DFT results

WO(OH)(a) + H(a) → WO(a) + H2O(a) on tetragonal WSi2(112) (Si-terminated) by r2SCAN+rVV10//rev-vdW-DF2 (remark: this method puts whole depositions too far uphill) -> reaction energy relative to isolated adsorbed species, without coadsorbate interactions 1.44 eV
bare (0001) face of ruthenium, reaction [C2H4S2]H* + Ru(EtCp)2 → [C2H4S2]Ru(EtCp)* + EtCpH (Ru(EtCp)2 = bis(ethylcyclopentadienyl)ruthenium) at a full inhibitor layer of 1,2-ethanedithiol (bound by ethanedithiol → C2H5S2* + ½ H2; 3.2 per nm²), A = 1.57 nm² per cell by rev-vdW-DF2//r2SCAN+rVV10 (remark: not checked against measurements; other bonds change too) -> reaction energy between isolated reactants and isolated products -1.30 eV
reaction EtCpH* → (EtCp)* + H* on Al/Ir-terminated IrAl(110), EtCpH: 1-ethylcyclopentadiene by RPBE//rev-vdW-DF2 (remark: not checked against measurements) -> reaction energy relative to isolated adsorbed species, without coadsorbate interactions 0.05 eV
bare (110) face of tungsten, reaction HfCl4 → HfCl3* + Cl* at a full inhibitor layer of 3-hexyne (bound by hexyne → C6H9* + ½ H2; 3.4 per nm²), less one molecule per cell,, A = 1.48 nm² per cell by optB88-vdW//r2SCAN+rVV10 (remark: not checked against measurements) -> ΔE, separated reactants → adsorbed products -1.71 eV
a-HfO2 with an OH site density of 6.7 sites/nm², reaction Hf(NMe2)4 → HfC8H24N4(H)* (in which the surface's O-H bond parts, with what it took from the surface in brackets; Hf(NMe2)4 = tetrakis(dimethylamido)hafnium) at a full inhibitor layer of butylamine (bound by BuNH2 + OH* → C4H10N* + H2O; 4.2 per nm²), A = 1.19 nm² per cell by rev-vdW-DF2//r2SCAN+rVV10 (remark: not checked against measurements; a product has no bond to the surface, and might desorb; one patch of a glass that a learned potential made) -> ΔE, separated reactants → adsorbed products 0.41 eV
reaction Al(acac)(CH3)* → Al(CH3)* + acac* on Rh(111), acac: acetylacetonate by RPBE//rev-vdW-DF2 (remark: this method puts whole depositions too far uphill) -> reaction energy relative to isolated adsorbed species, without coadsorbate interactions 0.87 eV
hydroxylated m-ZrO2(-111) with 4.5 × 10¹⁴ bridging OH/cm², reaction O-H* + Ru(EtCp)2 → O-Ru(EtCp)* + EtCpH (Ru(EtCp)2 = bis(ethylcyclopentadienyl)ruthenium) at a full inhibitor layer of butanethiol (bound by BuSH + OH* → C4H9S* + H2O; 3.0 per nm²), less one molecule per cell,, A = 1.33 nm² per cell by HSE06-D3(BJ)//r2SCAN+rVV10 (remark: not checked against measurements; other bonds change too) -> ΔE, separated reactants → adsorbed products 1.33 eV, reaction energy between isolated reactants and isolated products 1.16 eV
PF2O(a) → PF2(a) + O(a) on the Ir(111) facet by rev-vdW-DF2 (remark: not checked against measurements) -> reaction energy relative to isolated adsorbed species, without coadsorbate interactions 0.44 eV
formation of Cp_ads and H_ads from CpH_ads on the Al/Sc-terminated Al3Sc(111) slab by rev-vdW-DF2 (remark: not checked against measurements) -> reaction energy relative to isolated adsorbed species, without coadsorbate interactions -0.85 eV
bare (111) face of copper, reaction [C8H20NSi]* + Hf(NMe2)4 → NMe2* + [C8H20NSi]Hf(NMe2)3* (Hf(NMe2)4 = tetrakis(dimethylamido)hafnium) at a full inhibitor layer of butyl(dimethylamino)dimethylsilane (bound by SiMe2(nBu)(NMe2) → SiC8H20N* + ½ H2; 1.3 per nm²), A = 1.48 nm² per cell by rev-vdW-DF2//r2SCAN+rVV10 (remark: not checked against measurements) -> ΔE, separated reactants → adsorbed products 0.39 eV
the reaction CH3C(C)NH2* → CH2C(C)NH2* + H* on Co(0001) by rev-vdW-DF2 (remark: not checked against measurements) -> reaction energy relative to isolated adsorbed species, without coadsorbate interactions 0.09 eV
hydrogen loss from adsorbed CNH (CNH* → CN* + H*) on the Si/Ti-terminated C54-TiSi2(131) slab with bulk axes a < b < c by rev-vdW-DF2 (remark: not checked against measurements) -> reaction energy relative to isolated adsorbed species, without coadsorbate interactions 0.02 eV